First-principles data

Crystal  Case  Theory  Remark  Result
reaction Rh(acac)2* → Rh(acac)* + acac* on Si-terminated MnP-type RhSi(011) (axes b < a < c)  acac: acetylacetonate  harmonic transition-state theory on rev-vdW-DF2  this method missed its lab check on barriers  log₁₀ of the forward rate constant kf (s⁻¹) at 200 °C 7.6; log₁₀ of the forward rate constant kf (s⁻¹) at 300 °C 8.4; log₁₀ of the forward rate constant kf (s⁻¹) at 400 °C 9.0; log10 kb (s⁻¹ per site, unit coverages) at 300 °C 3.9
(100)-(2×1) Si0.5Ge0.5 with a single H on each dimer atom, after trading 0.8 H per nm² for F  removal of one surface atom as SiF(g), 1.23 nm² supercell  r2SCAN+rVV10  not checked against measurements; an upper bound; one random arrangement of the alloy  lowest removal energy found among the sites, with any ligands supplied by the surface 6.15 eV
rhombohedral LaAlO3  vacancy–H complex (v_La–H_i), charge -2, atom: Al with 6 O at 1.87 to 1.94 Å, 3.2 Å from the defect  r2SCAN meta-GGA  -  ground-state Bader charge of Al 2.52 e; change in Al Bader charge relative to the perfect crystal 0.00 e
CH3CH(CH3)NCHCH3* → CH3CH(CH3)NCCH3* + H* on the Si-terminated CoSi2(111) surface  -  optB88-vdW//rev-vdW-DF2  not checked against measurements  reaction energy with each species adsorbed separately -0.34 eV
Ga-doped wurtzite Al0.67Sc0.33N with Ga on 16.7% of cation sites  (0001) film, +1% biaxial strain, one Al24Sc16Ga8N48 SQS  r2SCAN+rVV10  the same calculation in HSE06 missed its lab check  computed bandgap (counting any defect levels) 3.5 eV
beta-Si3N4  H–O complex (H_i–O_i), spin state with total moment 1 μB for defect charge -2 and 0 μB for defect charge -3, metastable form of the defect at charge -2  DD-r2SCAN + one-dimensional multiphonon theory with HSE06 coupling  one charge is never the lowest (negative U); the pair isn't bound at some charges; the repulsion is overstated; such values missed their lab check badly, and real capture can be far faster  electron capture cross section by direct multiphonon emission at 300 K for the defect in charge state -2 4.1e-24 cm²
the gas-phase dissociative ionization e⁻ + Nb(OMe)2 → Nb(OMe) + OCH3⁺ (rearranged) + 2 e⁻  -  r2SCAN-D4//ωB97X-D3(BJ)  not checked against measurements  reaction threshold energy from thermochemistry at 0 K 12.39 eV
the gas-phase dissociative electron attachment e⁻ + InMe2(OSiH3) → InMe(OSiH3)⁻ + CH3  -  CCSD(T)//ωB97X-D3(BJ)  not checked against measurements  reaction threshold energy from thermochemistry at 0 K 0.56 eV
short-circuited Ru(0001)/Pca2_1-Hf0.5Zr0.5O2(111)/Ru(0001) heterostructure  hcp ruthenium strained onto a cation-ordered film of 8 cation planes, sharp-interface monodomain model, polarization relative to the cubic CaF₂-type structure  PBEsol with a finer k-mesh on r2SCAN+rVV10 geometries  the same calculation in HSE06 missed its lab check  electron SBH at the interface on the tail side of the polarization vector 1.56 eV; electron barrier height for polarization directed toward the interface 1.76 eV; φBp at the interface where P points from the electrode into the film 2.46 eV; hole barrier height for polarization directed toward the interface 2.26 eV
solid Ti(hmds)(C5H5)Cl2  molecular crystal, sp. gr. P-1, Z(primitive) = 2  rev-vdW-DF2  -  density ρ 1.400 g/cm^3
F on O's site in amorphous In-Ga oxide (In:Ga = 1:5)  at an O site originally bonded to Ga at 1.87 Å, Ga at 1.94 Å, In at 2.16 Å  r2SCAN meta-GGA  a learned potential made the glass; not checked against measurements; one site in one model  (1+/1−) CTL below the CBM -0.09 eV
one molecule of Cl2 on a suspended single-layer h-BN nanosheet with a V6 pore (one hexagon removed) whose 6 edge atoms are each decorated with one H  -  RPBE-D3(0) on r2SCAN+rVV10 geometries  r2SCAN+rVV10 missed its lab check on the few such cases measured; the molecule can also react with the sheet  adsorption energy E_ads in the physisorbed state (negative when bound) -0.270 eV